{"compound": "AuCu2(110)", "space_group": "I4/mmm", "system": "4.3 Å thick", "method": "HSE06 hybrid DFT", "density of states N(E) averaged over approximately E_F ± 0.2 eV [states/eV per atom]": 0.277}
{"compound": "Co3NiAl3(11-20)", "space_group": "R3m", "system": "5.3 Å thick", "method": "r2SCAN meta-GGA", "density of states N(E) averaged over approximately E_F ± 0.2 eV [states/eV per atom]": 0.574, "spin polarization around the Fermi energy [%]": -39.19, "maximum site-projected spin moment [Bohr magnetons]": 1.926}
{"compound": "Au3Ge2(100)", "space_group": "P-1", "system": "14.7 Å thick", "method": "HSE06 hybrid DFT", "density of states N(E) averaged over approximately E_F ± 0.2 eV [states/eV per atom]": 0.307}
{"compound": "ScZrZn2(110)", "space_group": "Fm-3m", "system": "9.3 Å thick", "method": "DFT (PBEsol)", "density of states N(E) averaged over approximately E_F ± 0.2 eV [states/eV per atom]": 0.963}
{"compound": "ScAlGe", "space_group": "I4/mmm", "system": "(001) surface, 13.7 Å film", "method": "r²SCAN+rVV10", "density of states N(E) averaged over approximately E_F ± 0.2 eV [states/eV per atom]": 0.424}
{"compound": "Sc4HfAl2(0001)", "space_group": "R-3m", "system": "14.5 Å thick", "method": "r2SCAN meta-GGA", "density of states N(E) averaged over approximately E_F ± 0.2 eV [states/eV per atom]": 1.154}
{"compound": "MgPt5Ag2(100)", "space_group": "I4/mmm", "system": "9.8 Å thick", "method": "DFT (PBEsol)", "density of states N(E) averaged over approximately E_F ± 0.2 eV [states/eV per atom]": 0.738}
{"compound": "PtTa2S4Se2", "space_group": "C2/m", "system": "sheet, 1L nanosheet", "method": "rVV10", "density of states N(E) averaged over approximately E_F ± 0.2 eV [states/eV per atom]": 0.176}